[PBEsol ΔSCF on r2SCAN+rVV10 geometries] chlorinated α-Al2O3(0001), with 5.1 terminal Cl and 5.1 bridging OH per nm², surface Al atom (bonded to 3 O and 2 Cl; 1.9 Å below the adsorbate-free surface's top heavy atom) beside the adsorbed product of the step O-H* + Zr(NMe2)4 → O-Zr(NMe2)3* + HNMe2, coverage 0.73 per nm² (remark: its lab check passed, but had no case like this; the product may have lower forms): core-level Al 2p3/2 binding-energy shift (relative to the substrate's own line) = 0.10 eV
[r2SCAN ΔSCF on r2SCAN+rVV10 geometries] GaAs(110) (clean surface), Al atom (bonded to 2 C and Cl, and to As of the surface) of intact adsorbed AlMe2Cl, coverage 0.74 per nm² (remark: not checked against measurements): core-level Al 2p3/2 binding-energy shift (relative to Al bonded to 2 C and Cl in gaseous AlMe2Cl) = -2.31 eV, initial-state part of the Al 2p3/2 shift (relative to Al bonded to 2 C and Cl in gaseous AlMe2Cl) = -0.13 eV, final-state (screening) part of the Al 2p3/2 shift (relative to Al bonded to 2 C and Cl in gaseous AlMe2Cl) = -2.18 eV
[PBEsol ΔSCF on r2SCAN+rVV10 geometries] fluorinated monoclinic HfO2(-111) surface (18.3 F/nm²), Al atom (bonded to 2 C, and to F of the surface) of intact adsorbed AlEt3, coverage 0.76 per nm² (remark: not checked against measurements; the surface is metastable, as it has a lower form; partly dissociated, with a bond stretched by over 18%; a bond of the surface opens): core-level Al 2p3/2 binding-energy shift (relative to Al bonded to 3 C in gaseous AlEt3) = 1.08 eV
[RPBE ΔSCF on r2SCAN+rVV10 geometries] TiN(100) (clean surface), Al atom (in CH3Al; bonded to C, and to N of the surface) of the adsorbed product of the step AlMe2* → AlMe* + Me* (earlier: AlMe3 monomer dissociates at its bond to Me), coverage 0.86 per nm² (remark: not checked against measurements; the program warned about the relaxation's electronic state; the product may have lower forms): core-level Al 2p3/2 binding-energy shift (relative to Al bonded to 3 C in gaseous AlMe3, after adding the adsorbate-free surface's work function) = -4.30 eV
[PBEsol ΔSCF on r2SCAN+rVV10 geometries] 4H-SiC(0001), with one OH on each top Si atom, Al atom (bonded to 3 C, and to O of the surface) of intact adsorbed AlMe3, coverage 1.02 per nm² (remark: not checked against measurements; an idealized termination): core-level Al 2p3/2 binding-energy shift (relative to Al bonded to 3 C in gaseous AlMe3) = -2.20 eV
[HSE06 ΔSCF on r2SCAN+rVV10 geometries] AlN(0001) with 0.75 F per top-layer Al atom, surface Al atom (bonded to 3 N and F; 1.8 Å below the adsorbate-free surface's top heavy atom) beside intact adsorbed ZrCl4, coverage 1.00 per nm² (remark: its lab check passed, but had no case like this; the slab has an unscreened polarization field; the slab's own field lowers the top's lines by roughly 0.55 eV against the substrate's; a bond of the surface opens): core-level Al 2p3/2 binding-energy shift (relative to the substrate's own line) = 0.87 eV
[r2SCAN ΔSCF on r2SCAN+rVV10 geometries] amorphous Si2N2O (NH2: 1.7 nm⁻², OH: 3.4 nm⁻², NH: 3.4 nm⁻²), Al atom (bonded to 3 C, and to O of the surface) of intact adsorbed AlMe3, coverage 0.85 per nm² (remark: not checked against measurements; one small patch, and a learned potential made the glass; the surface is metastable, as it has a lower form): core-level Al 2p3/2 binding-energy shift (relative to Al bonded to 3 C in gaseous AlMe3) = -2.15 eV, initial-state part of the Al 2p3/2 shift (relative to Al bonded to 3 C in gaseous AlMe3) = -1.01 eV, final-state (screening) part of the Al 2p3/2 shift (relative to Al bonded to 3 C in gaseous AlMe3) = -1.14 eV
[RPBE ΔSCF on r2SCAN+rVV10 geometries] uncovered (110) face of tantalum, Al atom (in C2H5Al; bonded to 2 C, and to 2 Ta of the surface) of reacted AlMe3 (split into C2H5Al (on Ta), H (on Ta) and CH3 (on Ta)), coverage 0.81 per nm² (remark: not checked against measurements; other products may be lower): core-level Al 2p3/2 binding-energy shift (relative to Al bonded to 3 C in gaseous AlMe3, after adding the adsorbate-free surface's work function) = -2.23 eV
[r2SCAN ΔSCF on r2SCAN+rVV10 geometries] uncovered (110) face of tungsten, Al atom (in C2H6Al; bonded to 2 C, and to 4 W of the surface) of the adsorbed product of the step AlHMe2 → AlMe2* + H*, coverage 0.88 per nm² (remark: not checked against measurements; the product may have lower forms): core-level Al 2p3/2 binding-energy shift (relative to Al bonded to H and 2 C in gaseous AlHMe2, after adding the adsorbate-free surface's work function) = -2.65 eV, initial-state part of the Al 2p3/2 shift (relative to Al bonded to H and 2 C in gaseous AlHMe2, after adding the adsorbate-free surface's work function) = 0.75 eV, final-state (screening) part of the Al 2p3/2 shift (relative to Al bonded to H and 2 C in gaseous AlHMe2, after adding the adsorbate-free surface's work function) = -3.40 eV